## triclinic S$_2$Se$_2$Te$_2$Zr$_3$ (P1)
LDA results
remark: doubtful: it includes the strain energy of another functional's geometry
excess enthalpy over a mechanical mixture of R3 Zr$_3$S$_2$Se$_4$ and R3 Zr$_3$S$_2$Te$_4$: 9.632 meV atom⁻¹